Simulation summary

At the DFT (PBEsol) level, orthorhombic Ga₄AgCuAs₂Te₄ (space group C222) (pressurized to 4 GPa) shows a V/N of 25 Å^3/atom.
At the DFT (PBEsol) level, rhombohedral BiGaCdSe (space group R3m) shows a V/N of 30 Å^3/atom.